First-principles data

reduced-density amorphous InGaZnO4 (ρ = 4.75 g cm⁻³), Zn atom (bonded to 4 O; 3.92 Å from the defect) at an O vacancy (charge +2; the missing O was bonded to 1 In and 3 Zn; nearest metals In at 2.0 Å, Zn at 2.0 Å, Zn at 2.3 Å, Zn at 3.1 Å and Zn at 3.2 Å) / r²SCAN (remark: not checked against measurements; a learned potential made the glass; without the cell's charged background, about 0.2 eV higher per unit of positive charge; with the core hole its sign may differ) / initial-state Zn 1s binding-energy shift (relative to its element's mean in the defect-free film) -0.13 eV / initial-state Zn 1s binding-energy shift (relative to the same atom without the defect) 0.01 eV